Computed values

| Crystal | Symmetry | Case | Method | Remark | Distance from Hf to P (the 3 nearest P among the neighbors of Hf and of its starting site) [Å] | Stretching force constant between Hf and P (the 3 nearest P among the neighbors of Hf and of its starting site) [eV/Å²] | Distance from Hf to B (the 3 nearest B among the neighbors of Hf and of its starting site) [Å] | Stretching force constant between Hf and B (the 3 nearest B among the neighbors of Hf and of its starting site) [eV/Å²] | Distance from Hf to P (the 4th nearest P among the neighbors of Hf and of its starting site) [Å] | Stretching force constant between Hf and P (the 4th nearest P among the neighbors of Hf and of its starting site) [eV/Å²] |
|---|---|---|---|---|---|---|---|---|---|---|
| zinc-blende boron monophosphide | F-43m | Hf incorporated on the B sublattice, charge +1, Hf relaxed off the site | GGA-PBEsol | from a small supercell, whose images affect the defect strongly | 2.32 | 17.5 | 2.54 | 2.9 | 2.72 | 3.9 |